Fe5Si in P-3m1 by EV93 → density of states within about 0.2 eV of the Fermi energy 0.723 states/eV per atom, spin polarization near the Fermi level -19.54 %, largest single-site spin moment (m_max) 2.406 Bohr magnetons
Pd4Te (1 0 0) in Fdd2, slab thickness = 9.6 Å by mBEEF → density of states within about 0.2 eV of the Fermi energy 0.708 states/eV per atom
Sc2TiB6 in P6/mmm, (10-10) surface, 13.9 Å film by TM → density of states within about 0.2 eV of the Fermi energy 0.315 states/eV per atom
BaMgAgGa (11-20) in R3m, slab thickness = 9.4 Å by DFT (r2SCAN) → density of states within about 0.2 eV of the Fermi energy 0.408 states/eV per atom
Sc2IrCo in Fm-3m, (110) surface, 8.9 Å film by HISS → density of states within about 0.2 eV of the Fermi energy 0.367 states/eV per atom, spin polarization near the Fermi level 19.45 %, largest single-site spin moment (m_max) 1.830 Bohr magnetons
Ti6Bi2N in P-3m1 by r2SCAN+rVV10+SOC → density of states within about 0.2 eV of the Fermi energy 0.940 states/eV per atom
Y2RhAl4Ge2 in I4/mmm by DFT-PBEsol → density of states within about 0.2 eV of the Fermi energy 0.284 states/eV per atom
RuRh2Pt (1 0 0) in I-4m2, slab thickness = 9.5 Å by HSE03 (remark: doubtful) → density of states within about 0.2 eV of the Fermi energy 1.117 states/eV per atom
HfPd5Cu2 (1 0 0) in I4/mmm, slab thickness = 6.0 Å by DFT (r2SCAN) → density of states within about 0.2 eV of the Fermi energy 0.455 states/eV per atom
Sc3NiC4 (1 0 0) in Immm, slab thickness = 5.1 Å by r2SCAN+rVV10 → density of states within about 0.2 eV of the Fermi energy 0.609 states/eV per atom
NiAu, (001) slab, roughly 14 Å in thickness, outermost Au sites occupied by Ag by MS0 → density of states within about 0.2 eV of the Fermi energy 0.573 states/eV per atom, spin polarization near the Fermi level -41.98 %, largest single-site spin moment (m_max) 0.822 Bohr magnetons
Ni3Au2CuSn6 in P-31m, (11-20) surface, 3.5 Å film by DFT (r2SCAN) (remark: doubtful) → density of states within about 0.2 eV of the Fermi energy 0.611 states/eV per atom
Ca2ScPd3, (101) slab, ~10 Å thick, indexed on the ordered crystal's axes, outermost Ca replaced by La by DFT (r2SCAN) → density of states within about 0.2 eV of the Fermi energy 0.664 states/eV per atom
PtAg8 in I4/mmm, (001) surface, 4.0 Å film by DFT (r2SCAN) (remark: doubtful) → density of states within about 0.2 eV of the Fermi energy 0.275 states/eV per atom
EuFe2P2 in I4/mmm by hybrid DFT (HSE06) → density of states within about 0.2 eV of the Fermi energy 0.339 states/eV per atom, spin polarization near the Fermi level 23.07 %, largest single-site spin moment (m_max) 6.888 Bohr magnetons
HfZr2Ti2N5 (1 1 0) in I4mm, slab thickness = 8.9 Å by DFT-PBEsol → density of states within about 0.2 eV of the Fermi energy 0.427 states/eV per atom